Simulation summary

Within DFT-PBEsol, Zn_5 cluster on the clean RuO2(110) surface (unreacted with the surface) (remark: the same calculation in r2SCAN+rVV10 missed its lab check; the slab's magnetism may be an artefact) is found to have a heaped or upright minus flat-lying energy difference of 0.18 eV.
An O atom (bonded to 3 Ga; 3.81 Å from the defect) at an O vacancy holding two H (charge +2; as one H on metal and a hydroxyl; the missing O was bonded to 2 Ga and 1 Zn; nearest metals Ga at 1.7 Å, Zn at 2.0 Å, Ga at 2.5 Å, Zn at 2.9 Å and Ga at 3.1 Å) in amorphous ternary oxide containing gallium and zinc in a mole ratio of 2 to 1 was studied in LAK on r2SCAN geometries (remark: such values missed their lab check; a learned potential made the glass; includes a lasting rearrangement of the glass), where its C_Q(¹⁷O) equals 5.86 MHz.
Within DFT (r2SCAN), platinum dialuminide (No. 225) (fluorite-type structure, in tension along [110], other stresses relaxed) (remark: past the first instability in r2SCAN) is found to have a lateral strain in the [001] direction at 17.5% elongation of -3.7 %.
The band of the antisymmetric Mo-O stretch of O bonded to Mo and Y (2 modes per cell) at the reacting site after the step O-H* + MoO2Cl2 → O-MoO2Cl* + HCl on hydroxylated bixbyite-phase Y2O3(111) with 3.1 × 10¹⁴ bridging OH per cm² (1.9 nm² cell) was studied in r2SCAN+rVV10 (remark: not checked against measurements; the product may have lower forms), where its infrared intensity per cell for polarization perpendicular to the surface equals 6.5 km/mol.
Within rev-vdW-DF2//r2SCAN+rVV10, the reaction HF(g) → F(surface) + 1/2 H2(g) on initially unpassivated silicon (111), 2×2 adatom model with rest atoms, after adsorbing 7.8 fluorine atoms per nm² (1.53 nm² cell) (remark: r2SCAN+rVV10 missed its lab check on metals; a rebuilt layer, which a real surface needn't reach) is found to have a mean ΔE_rxn from zero up to this coverage of -1.76 eV.
Within binary-encounter-Bethe (BEB) theory on G0W0 levels//ωB97X-D3(BJ), gaseous CoCp(CO) (name: carbonyl(cyclopentadienyl)cobalt) (remark: not checked against measurements) is found to have a total electron impact ionisation cross-section at 50 eV of 17.1 Å², a total electron impact ionisation cross-section at 70 eV of 18.6 Å², a total electron impact ionisation cross-section at 100 eV of 18.7 Å², a total electron impact ionisation cross-section at 200 eV of 15.8 Å², a total electron impact ionisation cross-section at 500 eV of 9.87 Å² and a total electron impact ionisation cross-section at 1000 eV of 6.17 Å².
Within LC-ωPBE-D3(BJ)/SMD//B3LYP-D4 with no outer waters, the aqueous conversion of [In(C2H3N3)2(OH)(H2O)3]²⁺ (octahedral, singlet, ligand bound by 2 ring N, protonated at ring N ×2) to [In(C2H3N3)2(OH)(H2O)4]²⁺ (pentagonal bipyramidal, singlet, ligand bound by 2 ring N, protonated at ring N ×2) (balanced by liquid water; ligand, in any protonation state: 1,2,4-triazole) (remark: not checked against measurements) is found to have a standard Gibbs free energy change at 25 °C of 10.2 kJ mol⁻¹.
Within hybrid DFT (HSE06), Ca on Ga's site next to In on Ga's site in wurtzite GaN (P63mc) (charge 0, spin 1/2, about C1 symmetry, nucleus: N with 3 Ga at 1.95 to 1.98 Å and 1 Ca at 2.26 Å, with the most spin) is found to have a ¹⁴N isotropic hyperfine coupling constant of 28.5 MHz, a ¹⁴N dipolar HFCC A_dip (A∥ = A_iso + 2A_dip) of 36.1 MHz, a ¹⁴N quadrupole coupling constant e²qQ/h of 3.95 MHz, a η of 0.02, a net unpaired spin inside the atomic Voronoi polyhedron of 0.766 electrons and a s contribution to the site's PAW-sphere spin magnetisation of 0.020 electrons.
Mg on Ti's site next to a vacancy of O in rutile TiO2 (P42/mnm) (charge 0, atom: Mg with 5 O at 1.94 to 2.03 Å, part of the defect) was studied in r2SCAN ΔSCF (remark: such values missed their lab check, which had only other elements; the frozen core may make Mg's shifts 10 to 20% too large), where its Mg 2p binding energy minus that of magnesium substituting for titanium in charge state -2 equals 0.33 eV, its initial-state contribution to the Mg 2p core-level shift relative to substitutional Mg on the Ti site in charge state -2 equals 0.32 eV and its Mg 2p XPS shift due to final-state effects (referenced to magnesium substituting for titanium in the -2 charge state) equals 0.01 eV.
Within ωB97M-V/C-PCM//B3LYP-D4, aqueous HF scission of the Si-O bond of Si(OH)2-O within the cyclic cluster Si(OH)2O(SiH2O)3, a SiO2 model (3 further explicit waters, etchant at 1 mol/L, associative path) (remark: this method missed its lab check; in ωB97M-V/SMD it lies below a neighboring minimum, so is no barrier from that side) is found to have a free energy of the hydrogen-transfer transition state TS2 with respect to the isolated reactants at 25 °C of 37.1 kJ mol⁻¹.
monoclinic (P21/c) Hf0.5Zr0.5O2 with Ta on 12.5% of the cation sites and N on 6.25% of the anion sites (stress-free, one quasi-random Hf14Zr14Ta4O60N4 cell) was studied in HSE06 on r2SCAN+rVV10 geometries (remark: not checked against measurements), where its computed band gap (counting any defect levels) equals 4.54 eV.
anatase (TiO2)_16 containing 1 substitutional C at Ti positions (stress-free, space group P1) was studied in r2SCAN+rVV10 (remark: not checked against measurements), where its proportion of the valence band edge derived from oxygen states equals 0.96 and its Ti-projected weight of the conduction band edge equals 0.97.